First-principles data

We ran PW91 on a 2D slab of Re1 S4 V1 (on the lattice of MoReS4) and found that its electron affinity is 4.74 eV.
When a sheet of GaSe (+2% biaxial strain in its plane) is calculated with HSE06 hybrid DFT, the electron affinity is 3.69 eV.
We ran DFT (PBEsol) on a 2D slab of indium monoiodide and found that its electron affinity is 2.81 eV.
When a 2D slab of Mo1 Se1 Te1 is calculated with HSE06 hybrid DFT (remark: doubtful), the electron affinity is 4.75 eV.
When a 2D slab of dibismuth tritelluride (+1.5% biaxial strain in its plane) is calculated with r2SCAN meta-GGA, the electron affinity is 4.62 eV.
We ran r2SCAN meta-GGA on a 2D slab of cadmium dichloride (-1% biaxial strain in its plane) and found that its electron affinity is 3.63 eV.
We ran HSE06@PBE on a 2D slab of moly disulfide (on the lattice of MoSe2) and found that its electron affinity is 4.41 eV.
When a 2D slab of Mo1 S1 Se1 (+2% biaxial strain in its plane) is calculated with DFT-LDA, the electron affinity is 4.28 eV.
We ran rev-vdW-DF2 on a sheet of GeSb2S4 (-1% biaxial strain in its plane) (remark: doubtful) and found that its electron affinity is 5.91 eV.
We ran PBE+D3 on a 2D slab of gallium monotelluride (on the lattice of GaSe) and found that its electron affinity is 3.63 eV.
When a 2D slab of Bi2 Ge1 Se1 Te3 is calculated with DFT (PBE) (remark: doubtful), the electron affinity is 4.18 eV.
When a 2D slab of yttrium triiodide (on the lattice of BiI3) is calculated with DFT (PBE), the electron affinity is 3.45 eV.